DFT results

| crystal | symmetry | case | functional | mean atomic volume [Å³/atom] |
|---|---|---|---|---|
| rhombohedral Ge7Si6C | #160 | at a pressure of 8 GPa | r2SCAN | 18.5 |